Simulation summary

1. AsPd6Zn2 (space group P42/mnm): r²SCAN real part of the relative permittivity at 633 nm -6.1, ε2 at 633 nm 19
2. AcPt2Si2 (space group P4/nmm): r²SCAN real part of the relative permittivity at 633 nm -2.6, ε2 at 633 nm 13
3. Er4Ge6Rh7 (space group Im-3m): r²SCAN real part of the relative permittivity at 633 nm 8.2, ε2 at 633 nm 29
4. Ga8In3Sn (space group R3m): r²SCAN real part of the relative permittivity at 633 nm -52, ε2 at 633 nm 17
5. TbCoSi (space group P4/nmm): r²SCAN real part of the relative permittivity at 633 nm 3.6, ε2 at 633 nm 16
6. Ba2Mg5In3 (space group P-4m2): r²SCAN real part of the relative permittivity at 633 nm -4.0, ε2 at 633 nm 20
7. La3Pt4Ga4 (space group Immm): r²SCAN real part of the relative permittivity at 633 nm -2.2, ε2 at 633 nm 16
8. Al4Ba3Cu4 (space group I-43m): r²SCAN real part of the relative permittivity at 633 nm -4.7, ε2 at 633 nm 17